Simulation summary

Formula; Space group; Functional; Result
MgRh3Zn2; P4/mmm; r2SCAN; "modulus of the zinc nuclear quadrupole coupling e²Qq/h 0.417 MHz; highest Zn NQR frequency 0.125 MHz"
GeV(BO3)2; R-3; r²SCAN+U; "elastic constant C11 421 GPa; elastic constant C12 121 GPa; elastic constant C13 99.9 GPa; elastic constant C33 220 GPa; elastic constant C44 89.7 GPa; elastic constant C14 22.9 GPa"
Ba2MgIn4Al3; P-4m2; r2SCAN; "free-carrier plasma frequency 3.49 eV; root-mean-square Fermi velocity 7.44 ×10⁵ m/s; interconnect figure of merit ρλ 32.0 ×10⁻¹⁶ Ω m²; ħω_p,min 1.79 eV; highest plasma frequency ωp in any direction 4.08 eV; ρλ product along the best axis 24.2 ×10⁻¹⁶ Ω m²"
La4AuAsS2; P2/m; r²SCAN+rVV10; (ρλ)_max (worst transport axis) 38.1 ×10⁻¹⁶ Ω m²
Sr2Ir3PtGa4; P-4m2; r2SCAN; "bare intraband plasma frequency ħω_p 3.85 eV; lowest bare plasma energy over all polarisations 3.06 eV; energy of the lowest-lying plasmon 13.48 eV; plasmonic figure of merit −ε′/ε″ at 633 nm 0.19; solar absorptivity of the opaque material 39 %; light transmittance τv of a 10 nm layer 24 %"
Li2GdIO6; R-3; HSE06; "calculated direct gap Eg^dir 5.00 eV; calculated Eg (with SOC) 4.75 eV"
TaSi; Immm; r2SCAN; E_f -0.49 eV per atom
SrAu3In3; Pmmn; r2SCAN; (ρλ)_max (worst transport axis) 25.2 ×10⁻¹⁶ Ω m²